GGA-PBEsol run on ZnTlAlSeS2Te [P1] (remark: doubtful) finished: one-third of the trace of the high-frequency dielectric tensor = 10.16, n_∞ (orientational average) = 3.187